Computed values

B8 aluminum arsenide, bismuth on the aluminum site, with 6.25% bismuth | HSEsol | DOS near E_F (about ±0.4 eV): 0.162 states/eV per atom